Formula & Space group & Case & Method & N(E) within ~0.4 eV of E_F [states/eV per atom] \\
\hline
TaMo3S5Se3 & Pm & +1.5% uniaxial strain along [001], other dimensions held & PBE+rVV10L & 0.235 \\